Simulation summary

HSE06 predicts that hexagonal La2O3 (P-3m1) has a B_0 of 123 GPa. In experiments on it, the bulk modulus is 113 GPa (A-type hexagonal).
MACE-MPA-0 (machine-learned potential) predicts that Al2 In3 P1 Sb4 (Cm) has a B_0 of 48 GPa.
PET-MAD-S 1.6 (machine-learned potential) predicts that Cu5 Ge1 (Cmmm) has a B_0 of 125 GPa.
PET-OMat-S (machine-learned potential) predicts that C1 Sc1 Sn1 Zr1 (P63mc) has a B_0 of 104 GPa.
PBEsol predicts that Ca2 Pd6 Si1 (R-3m) has a B_0 of 123 GPa.
PET-OMAD-S (machine-learned potential) gives Mg2Rh5AlB2 (P4/mbm) a B_0 of 184 GPa.
PET-OMat-S (machine-learned potential) gives Co4 Nb1 Si4 Ta1 Ti2 (Pmm2) a B_0 of 173 GPa.
PET-OMat-S (machine-learned potential) gives Fe2 Pt9 Sc1 (P4/mmm) (remark: not the ground state) a B_0 of 197 GPa.
MACE-MPA-0 (machine-learned potential) gives Na4Ag2I5Cl (C2/m) a B_0 of 18 GPa.
MACE-MPA-0 (machine-learned potential) predicts that Hf1 O2 Sc6 Zr1 (Cm) has a B_0 of 92 GPa.
PBEsol gives B3 beryllium selenide a B_0 of 79 GPa. As measured, it has a bulk modulus of 92.2 GPa.
PET-OMat-S (machine-learned potential) predicts that Ba2 Bi1 Li2 Sb1 (P-6m2) has a B_0 of 27 GPa.